Crystal & Symmetry & Case & Theory & Remark & Cu–C stretching force constant for the 2 nearest C neighbors [eV/Å²] & Cu–C bond-stretching force constant k (3rd closest C atom) [eV/Å²] & Cu–C stretching force constant for the 4th nearest C atom [eV/Å²] \\
\hline
4H-SiC & P63mc & copper-on-silicon substitution (Cu_Si), 4H, hexagonal Si site, charge state -2, 1 unpaired electron & DFT-r2SCAN & rough, as its electronic state depends on the k-points; sensitive to a small gap between the defect's levels & 5.7 & 5.1 & 5.0 \\